MnP-type GeRh, face: (0 1 1), rich: Rh by DFT-r2SCAN -> surface energy of the lowest termination of (011) at the Rh-rich limit 1.34 J/m², work function of the lowest termination of (011) at the Rh-rich limit 4.58 eV